Computed values

| formula | space group | method | reflectance (450 nm) [%] | reflectance (550 nm) [%] | reflectance (633 nm) [%] | reflectance (650 nm) [%] |
|---|---|---|---|---|---|---|
| Sr3Rh4Sn4 | I-43m | r2SCAN | 44 | 46 | 43 | 45 |
| Sc2TlP | R-3m | r2SCAN | 44 | 45 | 49 | 49 |